Calculated properties

| Compound | Case | Method | Remark | Core-electron binding energy shift ΔCEBE of Zn 2p from the Zn mean in the defect-free film [eV] |
|---|---|---|---|---|
| a-In–Ga–Zn–O with cation ratio In:Ga:Zn = 1:3:6 | Zn atom (neighbours O at 1.94, 2.00, 2.01 and 2.11 Å; nearest metal Zn at 2.87 Å), pristine, quenched model 4 | HSE06 ΔSCF on r2SCAN geometries | not checked against measurements; a learned potential made the glass | 0.57 |